Simulation summary

Compound & Space group & System & Functional & Remark & Result \\
\hline
clean (0001) surface of ruthenium & - & band of the bend of CH bonded to two C and Ru (mixed with the C-C stretch of CH bonded to two C and Ru; the 3rd highest in wavenumber of 6 such; 3 modes per cell) at the reacting site after the step RuCp2 → C10H9Ru* + H* (RuCp2 dissociates at a C-H bond of a ring), 1.0 nm² cell & r²SCAN+rVV10 & such values missed their lab check in r2SCAN+rVV10; the product may have lower forms & harmonic wavenumber (intensity-weighted mean) 1064 cm-1 \\
W & Im-3m & ordered alloy with Re on 1 of 16 W sites, neutral W15Re cell of symmetry Pm-3m, in tension along [100], other stresses relaxed & r²SCAN & - & transverse strain (along [010], at 13.6% tensile strain) -4.0 %; transverse strain (along [010], at 15% tensile strain) -4.5 %; transverse strain (along [010], at 17.5% tensile strain) -5.5 % \\